At the r2SCAN level, IrCoGeSi in P2₁ shows an enthalpy of formation of -0.28 eV/atom.
At the PBE level, a (11-20) film of HfWC (about 8 Å thick, with Ta for the outermost Hf) shows a calculated energy gap of 0.00 eV.
According to GLLB-SC, monoclinic InGaO3 in C2/m has a calculated smallest valence-to-conduction band gap at the same k-point of 3.698 eV. In experiments on InGaO3 (C2/m), the band gap is 3.3 eV (β-Ga2O3 type, approximate).
According to PBE, Co2NiSi6 in Immm has an a of 3.800 Å, a unit-cell edge length b of 5.374 Å, a cell parameter along the c axis of 11.39 Å, a theoretical density of 4.929 g/cm3, an average distance from each atom to its closest neighbor of 2.317 Å and a separation of the closest pair of atoms of 2.311 Å.
At the r2SCAN level, CdHg5SeS5 in Pm (remark: doubtful: it includes the strain energy of another functional's geometry) shows an enthalpy of formation of -0.32 eV/atom.
At the PBEsol level, the (110) surface of LaSb2 in Cmce (8.9 Å film) shows a density of states within about 0.2 eV of the Fermi energy of 0.708 states/eV per atom.
According to PBEsol, intermetallic ScAu₃(0001) surface in P6₃/mmc (9.6 Å film) (remark: doubtful: it includes the strain energy of another functional's geometry) has a specific surface energy of 1.32 J m-2.
At the PBEsol level, a neutral vacant Ti site (VTi) (next to 10 Al and 2 Ti) in intermetallic Ti₂NbAl₅ in Pmm2 (32-atom cell, from the pure elements) shows a ΔEf of 2.02 eV.
According to PBE, CdZnSeTe(112̄0) surface in R3m (10.9 Å film) has an average distance from each atom to its closest neighbor of 2.548 Å, a z_max − z_min of the slab's atomic positions of 9.132 Å and a separation of the closest pair of atoms of 2.406 Å.
At the LDA level, TiSTe in P3m1 shows a density of states within about 0.4 eV of the Fermi energy of 0.441 states/eV per atom.
According to PBE, W has a density of states within about 0.2 eV of the Fermi energy of 0.449 states/eV per atom and an average vF of 8.271 10⁵ m/s.
According to LDA, InAl₂N₂As(112̄0) surface in P3m1 (5.2 Å film) (remark: doubtful: it includes the strain energy of another functional's geometry) has a specific surface energy of 1.08 J m-2.
At the r2SCAN level, a Bi substitutional on Te (BiTe) (next to 2 Hg and 2 Zn) in mercury zinc telluride Hg₂ZnTe₃ in Imm2 (6.67% Bi) shows an a of 4.534 Å, a unit-cell edge length b of 13.63 Å, a cell parameter along the c axis of 6.422 Å, an average distance from the impurity site to the 4 nearest atoms of 2.744 Å and a relative variation of the volume per atom of 0.164 %.
According to rev-vdW-DF2, BN in P-6m2 has a min. optical phonon freq. at Γ (imag. as negative) of 48.80 cm-1.
At the PBE level, a Se substitutional on P (SeP) in Al₄P₂AsSb in P4̄2m (1 in 8) shows an a of 5.759 Å, a cell parameter along the c axis of 5.746 Å, an average distance from the impurity site to the 4 nearest atoms of 2.589 Å and a relative variation of the volume per atom of 0.695 %.
At the r2SCAN+D3(BJ) level, the (001) surface of CdO in Fm-3m (9.4 Å film) shows a calculated energy gap of 0.25 eV. Measurements on bulk CdO (Fm-3m) find an optical gap of 2.5 eV (direct).
According to vdW-DF-C09, PtSSe in P3̄m1 has a density of states within about 0.4 eV of the Fermi energy of 0.204 states/eV per atom.
According to PBEsol, an In substitutional on La (InLa) in lanthanum lutetium fluoride LaLuF₆ in P2/m (1 in 4) has a calculated maximum bandgap in the neighbourhood of the Fermi energy of 5.364 eV and a calculated HOMO-LUMO energy gap ΔEHL of 5.364 eV.
According to PBE, a (001) slab of titanium boride TiB in Pnma (4.5 Å film) has a vacuum work function of 3.85 eV.
At the HSE06 level, ordered PbS₀.₂₅Se₀.₇₅(110) surface in P4/mmm (12.1 Å film) (remark: doubtful: the k-points may have missed a band edge, or a crossing of bands) shows a calculated smallest valence-to-conduction band gap at the same k-point of 1.605 eV.
At the PBE level, InAlAsSb(112̄0) surface in R3m (6.5 Å film) shows a CBM depth below vacuum of 4.69 eV.
At the LDA level, Hf₂Nb₄B₃C₂ in C2 (remark: doubtful: it includes the strain energy of another functional's geometry) shows a formation energy referenced to the C2 phases of Hf₂Nb₄C₅ and Hf₂Nb₄B₅ of -6.768 meV atom⁻¹.
According to WC, a neutral Ti-on-Ba antisite defect (TiBa) in tetragonal BaTiO₃ (40-atom cell, from the pure elements) (remark: doubtful: it includes the strain energy of another functional's geometry) has a ΔEf of 3.10 eV.
According to r2SCAN, ordered Sc₀.₈Al₀.₂N(100) surface in C2/m (13.5 Å film) has a vacuum work function of 3.05 eV.